Computed values

diamond cubic Si [Fd-3m], interstitial Au, charge +1 by DFT-r2SCAN → Au–Si distance to the 6 nearest Si neighbors 2.45 Å
zinc-blende GeSi [F-43m], Au on Ge's site, ordered model, charge -1 by DFT-HSE06 (remark: rough, as its electronic state depends on the k-points) → Au–Si distance to the 4 nearest Si neighbors 2.38 Å